First-principles data

Crystal  Symmetry  Method  Electron effective mass [electron masses]
monoclinic C<sub>4</sub>H<sub>7</sub>NO<sub>6</sub>  P2<sub>1</sub>/c  r²SCAN+rVV10  6.40